DFT results

With DFT (r2SCAN), we obtain for interstitial H near the interface of orthorhombic HfO2(100) on amorphous SiO2 (0.9 Å into the amorphous SiO2 from interface 1, bonded to 1 O at charge +1, bonded to 1 Si at charge -1) (remark: one site in one model; shallow levels aren't counted) a stable charge with the Fermi level at the VBM of orthorhombic HfO2 of 1 e and a stable charge with the Fermi level at the CBM of orthorhombic HfO2 of -1 e.